Calculated properties

Ga2MgGeN4 (space group I-42m, #121), interstitial Ni by the study of a defect (r2SCAN, against HSE06's band edges) -> defect's formation energy in mid-gap, under the growth that favours it 4.54 eV, interstitial's formation energy in mid-gap, from its element 3.89 eV
AgPS (space group Pnma), interstitial H by the study of a defect (r2SCAN, against HSE06's band edges) -> defect's formation energy in mid-gap, under the growth that favours it 1.53 eV
HgMg2Te3 (space group Cc, #9), interstitial I by the study of a defect (r2SCAN+rVV10, against HSE06's band edges, with one trapped carrier's self-interaction removed) -> defect's formation energy in mid-gap, under the growth that favours it 2.28 eV, interstitial's formation energy in mid-gap, from its element 1.22 eV
InAsSe3 (space group Cmc21, #36), interstitial H by the study of a defect (r2SCAN+rVV10, against HSE06's band edges) -> defect's formation energy in mid-gap, under the growth that favours it 1.21 eV
zinc telluride (space group P6422, #181), interstitial Na by the study of a defect (r2SCAN+rVV10, against HSE06's band edges) -> defect's formation energy in mid-gap, under the growth that favours it 1.28 eV, interstitial's formation energy in mid-gap, from its element -0.12 eV
arsenic(II) sulfide (space group Pbcn, #60), interstitial Cu by the study of a defect (r2SCAN+rVV10, against HSE06's band edges) -> defect's formation energy in mid-gap, under the growth that favours it 0.78 eV, interstitial's formation energy in mid-gap, from its element 0.28 eV
aluminum orthotantalate (space group C2/m, #12), interstitial Cu by the study of a defect (r2SCAN, against HSE06's band edges) -> defect's formation energy in mid-gap, under the growth that favours it 1.21 eV, interstitial's formation energy in mid-gap, from its element 1.21 eV
Al2SiTe (space group I-42d, #122), interstitial F by the study of a defect (r2SCAN, against HSE06's band edges) -> defect's formation energy in mid-gap, under the growth that favours it 1.61 eV, interstitial's formation energy in mid-gap, from its element -3.55 eV
GaAl3O6 (space group P-1), interstitial In by the study of a defect (r2SCAN, against HSE06's band edges) -> defect's formation energy in mid-gap, under the growth that favours it 6.32 eV, interstitial's formation energy in mid-gap, from its element 6.32 eV
ScSe2 (space group C2/m, #12), interstitial Ni by the study of a defect (r2SCAN, against HSE06's band edges) -> defect's formation energy in mid-gap, under the growth that favours it 1.23 eV, interstitial's formation energy in mid-gap, from its element 0.25 eV
antimony(III) azide (space group P-1, #2), Mo dopant on a Sb site by the study of a defect (r2SCAN+rVV10, against HSE06's band edges) -> defect's formation energy in mid-gap, under the growth that favours it 1.97 eV
AgLaCa2F8 (space group I4/mmm, #139), Sr dopant on a La site by the study of a defect (r2SCAN, against HSE06's band edges, with one trapped carrier's self-interaction removed) -> defect's formation energy in mid-gap, under the growth that favours it -1.49 eV